Simulation summary

- GaAs0.375P0.625/Al0.5625Ga0.4375As0.0625P0.9375 on GaP(001): HSE06 + spin-orbit coupling electron barrier from the first layer into the second -0.324 eV, hole barrier from the first layer into the second 0.579 eV, calculated first layer's gap 1.890 eV, calculated second layer's gap 2.145 eV
- P63/mmc Ti2AlC(0001) on Cc Cu2GeSe3(010): r²SCAN+rVV10 shortest distance across 2.46 Å, interface dipole 0.13 eV
- PdAs2/c-BN(110) Schottky junction: r²SCAN with HSE06 band edges (remark: this method failed its lab check) electron barrier 2.65 eV, hole barrier 3.13 eV
- crystalline TaN/a-HfSiO4 stack, with 2 O/nm² at the interface: DFT-r2SCAN (remark: a learned potential made the glass) work function of the parted electrode 5.682 eV, unrelaxed work of separation 1.426 J/m²
- orthorhombic MgB4(100) covered by β-Mo2N(100): r²SCAN+rVV10 shortest distance across 1.57 Å
- Ag(001)/SrO-ended SrTiO3(001): r²SCAN+rVV10 spacing 2.65 Å
- monoclinic Ba2Bi2O5(10-1) covered by hexagonal Na3As(0001): r²SCAN+rVV10 work of separation 0.72 J/m², shortest distance across 2.22 Å, interface dipole 0.47 eV
- Os/CdSe(10-10) Schottky junction: DFT-r2SCAN interface energy 2.09 J/m²
- spinel MgSc2S4(110) covered by A15 Nb3Te(110): r²SCAN+rVV10 shortest distance across 2.37 Å, interface dipole -0.40 eV
- Pb(111)/SnO2(100): r²SCAN+rVV10 with HSE06 band edges electron barrier -0.77 eV
- zinc-blende ZnTe(110) on a cubic CdSe(110) substrate: r²SCAN+rVV10 with dielectric-dependent hybrid r²SCAN band edges (remark: this method missed its lab check) conduction offset (film less substrate) 1.47 eV [experimental value: the interface of ZnTe with CdSe: conduction band offset = 1.35 eV (ZnTe's edge is the higher, film)]
- orthorhombic GeS(100) on a half-Heusler DyNiSb(110) substrate: r²SCAN+rVV10 with HSE06 band edges (remark: 4f levels left out) valence offset (film less substrate) -1.27 eV, conduction offset (film less substrate) -0.02 eV